Simulation summary

Crystal, Space group, System, Method, Remark, Result, lab value
B1 cadmium(II) selenide, -, "Cu replacing Cd (CuCd), 1/16 substitution", HSE06 hybrid DFT, doubtful: it includes the strain energy of another functional's geometry, energy of substitution 1.65 eV, -
tetragonal Y2PdAg, P4/mmm, "neutral vacancy on the Pd sublattice (VPd), supercell size: 32 atoms, reference: pure elements", r2SCAN meta-GGA, -, formation energy E_f 2.25 eV, -
KBO2, R-3c, "Sn substituting for B, 1 in 12", HSE06 hybrid DFT, -, energy of substitution 5.71 eV, -
rhombohedral La3Y3ScSe8, R-3m, "neutral Sc on the Se site (ScSe) (5-fold site), 30-atom host supercell", r2SCAN meta-GGA, -, average nearest-neighbor outward relaxation at the defect site -0.044 Å; largest host-atom relaxation distance 0.219 Å, -
MgZnGa, P-6m2, "(11-20) surface, 6.5 Å film", PET-OMat-S (machine-learned potential), -, γ_surf 0.67 J/m2, -
L12 VPd3, -, "Zr replacing vanadium (Zr_{V}), 1/8 substitution", HSE06 hybrid DFT, not the ground state; doubtful: it includes the strain energy of another functional's geometry, energy of substitution -3.10 eV, -
wurtzite cadmium monoxide, -, "(11-20) face, 14.5 Å thick film", HISS, doubtful: it includes the strain energy of another functional's geometry, γ_surf 0.91 J/m2, "CdO (Fm-3m): mean surface energy 0.5 J/m² (rough surface enthalpy from heat of dissolution of powder, heat of solution calorimetry)"
RbAu2AsS4, I222, -, GAM, -, ΔE_f -0.36 eV atom⁻¹, -
In3Al2P5, C2/m, "(110) surface, 14.1 Å film", HSE06 hybrid DFT, doubtful: it includes the strain energy of another functional's geometry, γ_surf 0.60 J/m2, -
BaBi4O6Cl2, I4/mmm, "neutral Bi vacancy (site 1 of 2), 26-atom cell", r2SCAN meta-GGA, -, density of electronic states g(E) within roughly 0.4 eV on either side of the Fermi level 0.686 states/eV per atom, -
tetragonal Y4Ge2N, I4/mmm, "Sn replacing Ge (SnGe), 1/10 substitution", r2SCAN meta-GGA, -, cell length a 4.585 Å; lattice parameter c 15.36 Å; average nearest-neighbor distance at the 9-coordinate dopant site 3.237 Å; change in average atomic volume 1.011 %, -
tetragonal Hf2PdAg3, P4mm, "neutral Ag on the Hf site (AgHf) (next to 9 Ag and 1 Pd), 24-atom host supercell", r2SCAN meta-GGA, -, density of electronic states g(E) within roughly 0.4 eV on either side of the Fermi level 0.388 states/eV per atom, -
beta-wolfram, -, "substitutional As dopant (AsW) (14-fold site), 1/32 substitution", r2SCAN meta-GGA, -, density of electronic states g(E) within roughly 0.4 eV on either side of the Fermi level 0.429 states/eV per atom, -
L12 Pt3Sn, Pm-3m, "(111) surface, 6.9 Å film", HSE06 hybrid DFT, doubtful: it includes the strain energy of another functional's geometry, γ_surf 1.48 J/m2, -
tetragonal HfFe4Ge6, I-42m, "(001) face, 13.0 Å thick film", LAK, -, CBM depth below vacuum 5.07 eV, -
InAl5As3Sb3, P3m1, "neutral Al-on-Sb antisite (site 1 of 3), 36-atom cell", GAM, "doubtful: the moment doesn't fit the electron count, so bands are partly filled on this k-mesh", M_tot per cell 0.667 μ_B; largest local magnetic moment (spin contribution) 0.055 μ_B, -